compound  space group  system  method  gravimetric capacity when filled with Mg [mAh/g]
MnVO3(AsO4)  P1  element: Mg  derived from the filling of voids (a learned potential's choice of filling)  169